DFT results

MoAuZn (P4mm) by PET-OMAD-S (machine-learned potential) → frequency of the lowest Γ-point optical mode (negative values denote imaginary frequencies) 59.72 cm⁻¹